DFT results

Q: What does transition-state theory on optB88-vdW//r2SCAN+rVV10 (no better than guessing on published processes) give for the initial uptake of tetrakis(dimethylamido)hafnium after the inhibitor butanal (100 Pa; a full layer wherever it stays) on bare W(110) surface versus an amorphous Si<sub>3</sub>N<sub>4</sub> surface with 4.3 NH<sub>2</sub> per nm² and 4.3 NH per nm² (precursor at 10 Pa) (remark: r2SCAN+rVV10 missed its lab check on sticking probabilities; first steps on ideal surfaces, not a film's selectivity; one patch of a glass that a learned potential made; the slab has a lower form; this approach missed its lab check on selectivity; uptake on W(110) may be too high)?
A: The decadic logarithm of the uptake rate ratio r(W(110))/r(Si<sub>3</sub>N<sub>4</sub>) at 150 °C is -15.8, the decadic logarithm of the uptake rate ratio r(W(110))/r(Si<sub>3</sub>N<sub>4</sub>) at 250 °C is -13.1 and the decadic logarithm of the uptake rate ratio r(W(110))/r(Si<sub>3</sub>N<sub>4</sub>) at 350 °C is -11.0.